{"formula": "cubic InAs", "sg": "F4̄3m", "case": "calculated under the RTA at a temperature of 300 K", "xc": "PBEsol (partly with r²SCAN force constants) + Boltzmann transport (3- and 4-phonon and isotope scattering)", "remark": "the host's gap nearly or wholly closes in this functional", "frequency below which phonons contribute 10% of κL [THz]": 0.38, "frequency below which phonons contribute 50% of κL [THz]": 1.1, "frequency below which phonons contribute 90% of κL [THz]": 2.2}
{"formula": "rutile SnO₂", "case": "interstitial H, defects of charge +1 at 1×10²⁰ cm⁻³, 300 K, single-mode relaxation time approximation, no scattering by free electrons or holes", "xc": "r²SCAN + T-matrix and Boltzmann transport", "remark": "this method missed its lab check on dopants that give free carriers; the defect's scattering is probably a little low", "frequency below which phonons contribute 50% of κL [THz]": 2.8, "phonon mean free path ℓ at which the normalised accumulated κ is 50% [nm]": 80}